Calculated properties

compound	symmetry	theory	volume [Å³/atom]
CePmO2Te	I4mm	r2SCAN	21.2